Compound, Space group, Case, Theory, Hole mass (harmonic mean over directions) [m_e]
ordered Ga0.5Al0.5As, P3m1, under 0.5 GPa pressure, PBE+D4, 0.143